Simulation summary

With r2SCAN+rVV10, we obtain for a shorted capacitor of wurtzite Al0.67Sc0.33N (0001) between Pt(111) electrodes (8 cation planes thick, ordered alloy with zigzag chains of the rarer cation, fcc Pt strained to fit the film, abrupt single-domain model, polarized from bottom to top, with one N vacancy in the layer of cation plane 6 from the bottom, one per 55 Å², neutral cell, planes counted from the interface that the polarization points away from) (remark: not checked against measurements) an average cation Bader charge in cation layer 1 of 2.23 e, an average cation Bader charge in cation layer 2 of 2.23 e, an average cation Bader charge in cation layer 3 of 2.23 e, an average cation Bader charge in cation layer 4 of 2.23 e, an average cation Bader charge in cation layer 5 of 2.22 e and an average cation Bader charge in cation layer 6 of 1.99 e.
Calculations on one NH3 molecule in amorphous-phase TiSi₂O₆ (at one cell's bottleneck, in a ring of 1 Ti, 5 Si and 6 O atoms, centred 1.66 Å from the nearest atom of the undisturbed glass, closest contact H to O 1.76 Å, at the transition state) with r2SCAN+rVV10 (remark: a learned potential made the glass; one of the path's saddles is unconfirmed, so the barrier may be too low; a lower path may be missing) yield a harmonic wavenumber ν̃ of the 7th highest guest mode in a rigid glass matrix of 760 cm⁻¹, a harmonic wavenumber ν̃ of the 8th highest guest mode in a rigid glass matrix of 610 cm⁻¹, a harmonic wavenumber ν̃ of the 9th highest guest mode in a rigid glass matrix of 420 cm⁻¹, a harmonic wavenumber ν̃ of the 10th highest guest mode in a rigid glass matrix of 390 cm⁻¹ and a harmonic wavenumber ν̃ of the 11th highest guest mode in a rigid glass matrix of 250 cm⁻¹.